First-principles data

crystal	symmetry	system	method	remark	result
α-AlF3(01-12) decorated with a single added AlF3 unit	-	reaction Al* + 3 F* + 3 HBr(g) → AlBr3(g) + 3 HF(g) at the added Al atom (originally bonded to 5 F), 1.92 nm² cell	ωB97M-V//r2SCAN+rVV10	r2SCAN+rVV10 missed its lab check on which materials etch	energy change of the overall reaction per etched atom 3.97 eV
the gas-phase ion-pair formation e⁻ + GeMeCl3 → GeMeCl2⁺ + Cl⁻ + e⁻	-	-	r2SCAN-D4//ωB97X-D3(BJ)	not checked against measurements	reaction threshold energy from thermochemistry at 0 K 8.12 eV
bare Ru(0001)	-	reaction Ru(tmm)(CO)3 → Ru(tmm)(CO)2* + CO* (Ru(tmm)(CO)3 = tricarbonyl(trimethylenemethane)ruthenium) at a full inhibitor layer of trichloro(propyl)silane (bound by Si(nPr)Cl3 → SiC3H7Cl* + 2 Cl*; 1.3 per nm²), 1.57 nm² cell	optB88-vdW//r2SCAN+rVV10	not checked against measurements; the inhibitors move aside, over an unknown barrier	reaction energy with the products still adsorbed, referenced to the separated reactants -3.01 eV
InP	No. 216	in shear on (110) along [1-10], other stresses relaxed	r²SCAN	-	bond distance r_In–P (bond with the largest elongation, shear strain 0%) 2.558 Å; bond distance r_In–P (bond with the largest elongation, shear strain 1.4%) 2.558 Å; bond distance r_In–P (bond with the largest elongation, shear strain 3.5%) 2.558 Å; bond distance r_In–P (bond with the largest elongation, shear strain 7%) 2.559 Å; bond distance r_In–P (bond with the largest elongation, shear strain 10.5%) 2.561 Å; bond distance r_In–P (bond with the largest elongation, shear strain 14%) 2.564 Å
Mg-doped, O-deficient tetragonal HfO2 (P42/nmc) with Mg on 6.25% of cation sites and compensating vacancies on 3.12% of O sites	-	stress-free, one quasi-random Hf30Mg2O62 cell	GGA-PBEsol	not checked against measurements; the tetragonal cell is distorted, and is tetragonal only on average	smallest pseudocubic lattice constant 5.060 Å; intermediate pseudocubic lattice parameter 5.060 Å; longest pseudocubic axis 5.131 Å
the gas-phase reaction Al(acac)3 + NH3 → Al(NH2)(acac)2 + Hacac	-	acac: acetylacetonato	transition-state theory on PBE0-D3(BJ)//ωB97M-V	not checked against measurements; the barrier from the reactants' complex may be much higher	log10 k_eff (s⁻¹) per molecule at 100 Pa co-reactant pressure and 200 °C -11.6; log10 k_eff (s⁻¹) per molecule at 100 Pa co-reactant pressure and 300 °C -9.1; log10 k_eff (s⁻¹) per molecule at 100 Pa co-reactant pressure and 400 °C -7.4
wurtzite AlN with Mg on 8.33% of the cation sites and Zr on 8.33% of the cation sites	-	stress-free, one quasi-random Al40Mg4Zr4N48 cell	HSE	this method missed its lab check	calculated energy band gap (counting any defect levels) 3.80 eV
zinc-blende TeZn	-	Li substituting for Zn (LiZn), with the pure elements as reservoirs	rev-vdW-DF2 with HSE06 band edges	not checked against measurements	defect formation energy at mid-gap -0.85 eV; lowest-formation-energy charge state at midgap -1 e
polar Pca2₁ ZrO2 with cation-site fractions of 12.5% In and 12.5% Nb	-	stress-free, one quasi-random Zr24In4Nb4O64 cell	r²SCAN	not checked against measurements	a 5.296 Å; lattice parameter b 5.053 Å; unit-cell edge c 5.094 Å
amorphous hydrogenated silicon carbide (a-SiC:H) containing 42 at.% hydrogen (Si40C44H60 model)	-	reaction Si-C + HF → Si-F + H-C of one molecule with one Si-C bond, at one 1.9 Å bond picked for a low transition state, with the attacked Si bonded to 4 C, and the leaving C to 4 Si at angles of 86°, 121° and 122° to the bond	r2SCAN+rVV10	this method missed its lab check on reaction energies; the glass is a bond-switching model	ΔE_rxn (vs. free molecule + empty glass, negative = favourable) 0.16 eV
gas-phase reaction MoHBr3 → MoBr2 + HBr	-	-	CCSD(T)//PBE0-D3(BJ)	not checked against measurements	reaction enthalpy at 298 K 198.0 kJ mol⁻¹
BPt2	No. 194	r2SCAN structure	PBEsol + Boltzmann transport with a constant mean free path	the same calculation in r2SCAN missed its lab check; the lattice has imaginary phonons at 295 K in one or more functionals	apparent carrier concentration from the magnitude of the mean Hall coefficient at 295 K 5.61 ×10²² cm⁻³; Hall mobility per nanometre of carrier mean free path (T = 295 K) 1.31 cm² V⁻¹ s⁻¹